When interstitial F at the coincidence interface of tetragonal MoSi2(110) with β-Si3N4(0001) (Γ = 1/0.53 atoms/nm², 3:1 interface supercell, twisted by 29.9°, Si3N4 lattice strained 3.1% and 2.8%) is calculated with DFT (r2SCAN) (remark: not checked against measurements; an idealized interface, with no sites tried inside the Si3N4; the fracture surfaces are metastable; includes a transfer of charge that parted faces wouldn't have), the ΔE_FS of an interstitial solute, bulk MoSi2 site to Si3N4 fracture surface (negative if bound) is -6.96 eV. We ran DFT (r2SCAN) on interstitial N at the coincidence interface of tetragonal MoSi2(110) with N-terminated TiN(111) (Γ = 1/0.71 atoms/nm², 4:9 interface supercell, twisted by 0.1°, TiN lattice strained 0.9% and 0.6%) (remark: not checked against measurements; an idealized interface, with no sites tried inside the TiN; the fracture surfaces are metastable) and found that its ΔE_FS of an interstitial solute, bulk MoSi2 site to TiN fracture surface (negative if bound) is -2.45 eV. We ran DFT (r2SCAN) on interstitial O at the coincidence interface of tetragonal MoSi2(110) with bcc Ta(110) (one solute atom per 1.06 nm², matched at 3:7 surface cells, rotated by 24.7°, Ta strained by 1.4% and -3.1%) (remark: not checked against measurements; an idealized interface, with no sites tried inside the Ta; the conductor would break within itself first) and found that its free-surface segregation energy from an interstitial site in bulk MoSi2 (negative if bound) (solute on the Ta fracture surface) is -6.40 eV. When interstitial C at the coincidence interface of tetragonal MoSi2(110) with Ti(0001) (areal solute density 1/0.71 nm⁻², commensurate 4:9 surface cells, θ = 0.1°, ε(Ti) = 2.8%, 2.5%) is calculated with DFT (r2SCAN) (remark: not checked against measurements; an idealized interface, with no sites tried inside the Ti; the conductor would break within itself first), the free-surface segregation energy from an interstitial site in bulk MoSi2 (negative if bound), solute on the MoSi2 fracture surface is -4.27 eV.